Ag2HfI6 (R-3) / r2SCAN+D3(BJ) (remark: doubtful) / lattice parameter c 20.37 Å
TaGe (I41/amd) / PET-MAD-S 1.6 (machine-learned potential) (remark: doubtful: it relaxed to a cell whose proportions differ from the given one's by over 8%) / formation energy per atom 0.0 eV/atom